{"formula": "a-InGaZnO₄ cooled at a rate of 270 × 10¹² K/s", "case": "O atom (bonded to 1 In and 3 Zn at 1.93 to 2.34 Å), defect-free, melt-quenched sample 6", "xc": "r²SCAN", "remark": "such values missed their lab check; a learned potential made the glass", "quadrupole coupling C_Q of ¹⁷O [MHz]": 2.70, "field-gradient asymmetry η": 0.36}
{"formula": "amorphous In-Ga-Zn oxide (In:Ga:Zn = 5:1:6)", "case": "O atom (bonded to 1 In and 2 Zn; 2.84 Å from the defect) at an O vacancy holding one H (charge -1; as H on metal; the missing O was bonded to 1 In and 3 Zn; nearest metals Zn at 1.6 Å, Zn at 1.8 Å, In at 2.0 Å, Zn at 2.2 Å and Zn at 3.1 Å)", "xc": "r²SCAN", "remark": "such values missed their lab check; a learned potential made the glass; it may ionize in a larger cell; metals trap two of the electrons, and in HSE06 such forms are almost never as stable as charge +1", "quadrupole coupling C_Q of ¹⁷O [MHz]": -3.37, "field-gradient asymmetry η": 0.83}
{"formula": "amorphous In-Ga-Zn oxide (In:Ga:Zn = 4:2:3)", "case": "O atom (bonded to 2 In and 2 Zn at 1.97 to 2.17 Å), defect-free, quenched sample 2", "xc": "r²SCAN", "remark": "such values missed their lab check; a learned potential made the glass; the sign means little, as η is near 1", "quadrupole coupling C_Q of ¹⁷O [MHz]": 2.09, "field-gradient asymmetry η": 0.91}
{"formula": "amorphous indium gallium zinc oxide with an atomic ratio of In:Ga:Zn = 3:1:1", "case": "O atom (bonded to 3 In and 1 Zn at 1.99 to 2.33 Å), defect-free, melt-quenched sample 3", "xc": "r²SCAN with semicore states", "remark": "such values missed their lab check; a learned potential made the glass", "quadrupole coupling C_Q of ¹⁷O [MHz]": -3.01}
{"formula": "amorphous In-Zn oxide (In:Zn = 1:1)", "case": "O atom (bonded to 2 In and 2 Zn at 2.04 to 2.10 Å), defect-free, quenched sample 4", "xc": "r²SCAN", "remark": "such values missed their lab check; a learned potential made the glass; the sign means little, as η is near 1", "quadrupole coupling C_Q of ¹⁷O [MHz]": 2.99, "field-gradient asymmetry η": 0.92}
{"formula": "amorphous indium gallium zinc oxide with an atomic ratio of In:Ga:Zn = 3:1:2", "case": "O atom (bonded to 1 In, 1 Ga and 1 Zn; 3.78 Å from the defect) at interstitial H (charge +1; as a hydroxyl; nearest metals Ga at 2.7 Å, In at 2.8 Å, In at 2.8 Å, In at 2.8 Å and Zn at 2.9 Å)", "xc": "LAK on r²SCAN geometries", "remark": "such values missed their lab check; a learned potential made the glass; includes a lasting rearrangement of the glass", "quadrupole coupling C_Q of ¹⁷O [MHz]": 5.41}
{"formula": "amorphous In-Ga-Zn oxide (In:Ga:Zn = 2:1:1)", "case": "O atom (bonded to 2 In, 1 Ga and 1 Zn; 2.78 Å from the defect) at an O vacancy holding one H (charge -1; as H on metal; the missing O was bonded to 1 In, 1 Ga and 1 Zn; nearest metals In at 2.2 Å, In at 2.6 Å, Ga at 3.3 Å, Zn at 3.6 Å and Ga at 3.8 Å)", "xc": "HSE06 on r²SCAN geometries", "remark": "such values missed their lab check; a learned potential made the glass; it may ionize in a larger cell; metals trap two of the electrons, and in HSE06 such forms are almost never as stable as charge +1; includes a lasting rearrangement of the glass", "quadrupole coupling C_Q of ¹⁷O [MHz]": 3.45}
{"formula": "amorphous gallium-zinc oxide (2:1 Ga:Zn)", "case": "O atom (bonded to 1 Ga and 2 Zn; 3.73 Å from the defect) at interstitial H (charge +1; as a hydroxyl; nearest metals Zn at 2.3 Å, Ga at 2.4 Å, Zn at 2.6 Å, Zn at 2.8 Å and Ga at 3.1 Å)", "xc": "LAK on r²SCAN geometries", "remark": "such values missed their lab check; a learned potential made the glass", "quadrupole coupling C_Q of ¹⁷O [MHz]": 4.69}
{"formula": "amorphous indium gallium zinc oxide with an atomic ratio of In:Ga:Zn = 4:1:1", "case": "O atom (bonded to 4 In; 3.70 Å from the defect) at interstitial H (charge +1; as a hydroxyl; nearest metals Zn at 2.4 Å, In at 2.5 Å, In at 2.6 Å, In at 2.7 Å and In at 2.7 Å)", "xc": "LAK on r²SCAN geometries", "remark": "such values missed their lab check; a learned potential made the glass", "quadrupole coupling C_Q of ¹⁷O [MHz]": 1.83}
{"formula": "amorphous indium gallium zinc oxide with an atomic ratio of In:Ga:Zn = 1:1:2", "case": "O atom (bonded to 1 In, 1 Ga and 1 Zn; 2.49 Å from the defect) at an O vacancy holding one H (charge +1; as H on metal; the missing O was bonded to 1 In, 1 Ga and 1 Zn; nearest metals Ga at 1.6 Å, In at 2.1 Å, Zn at 2.4 Å, Zn at 3.2 Å and Zn at 3.3 Å)", "xc": "LAK on r²SCAN geometries", "remark": "such values missed their lab check; a learned potential made the glass", "quadrupole coupling C_Q of ¹⁷O [MHz]": 5.13}
{"formula": "amorphous In-Ga-Zn oxide (In:Ga:Zn = 2:1:2)", "case": "O atom (bonded to 1 In and 2 Ga; to 2 In and 2 Ga without the defect; 1.99 Å from the defect) at an O vacancy holding one H (charge +1; as H on metal; the missing O was bonded to 1 In and 2 Ga; nearest metals Ga at 2.1 Å, Ga at 2.4 Å, In at 2.7 Å, Zn at 3.2 Å and Zn at 3.2 Å)", "xc": "LAK on r²SCAN geometries", "remark": "such values missed their lab check; a learned potential made the glass", "quadrupole coupling C_Q of ¹⁷O [MHz]": 3.72}
{"formula": "amorphous indium-zinc oxide (1:2 In:Zn)", "case": "O atom (bonded to 1 In and 3 Zn at 1.89 to 2.17 Å), defect-free, melt-quenched sample 2", "xc": "LAK on r²SCAN geometries", "remark": "such values missed their lab check; a learned potential made the glass", "quadrupole coupling C_Q of ¹⁷O [MHz]": -3.42}
{"formula": "amorphous indium gallium zinc oxide with an atomic ratio of In:Ga:Zn = 3:2:1", "case": "O atom (bonded to 3 In and 1 Ga; 3.95 Å from the defect) at interstitial H (charge -1; as a hydroxyl; nearest metals Ga at 2.4 Å, Zn at 2.6 Å, In at 2.7 Å, Ga at 2.8 Å and In at 2.9 Å)", "xc": "r²SCAN", "remark": "such values missed their lab check; a learned potential made the glass; it may ionize in a larger cell; metals trap two of the electrons, and in HSE06 such forms are almost never as stable as charge +1", "quadrupole coupling C_Q of ¹⁷O [MHz]": 2.46, "field-gradient asymmetry η": 0.80}
{"formula": "amorphous indium gallium zinc oxide with an atomic ratio of In:Ga:Zn = 2:2:1", "case": "O atom (bonded to 1 In, 1 Ga and 2 Zn at 1.96 to 2.26 Å), defect-free, melt-quenched sample 4", "xc": "r²SCAN with semicore states", "remark": "such values missed their lab check; a learned potential made the glass", "quadrupole coupling C_Q of ¹⁷O [MHz]": 1.45}
{"formula": "a-Ga₂O₃", "case": "O atom (bonded to 2 Ga at 1.78 Å), defect-free, melt-quenched sample 2", "xc": "HSE06 on r²SCAN geometries", "remark": "such values missed their lab check; a learned potential made the glass", "quadrupole coupling C_Q of ¹⁷O [MHz]": 5.02}